Calculated properties

r2SCAN predicts that the Ce-Mn-Ni compound CeMnNi₄ (F-43m, cubic) has a cell volume per atom of 13.8 Å³ per atom.

r2SCAN+U predicts that PbCo₂(HPO₄)(PO₄)(OH)·H₂O (P2₁/m, monoclinic) has a hole mass along the b-axis of 4.0 m₀ and an effective hole mass along a direction tilted 19° from the normal to the a–b plane of 27 m₀.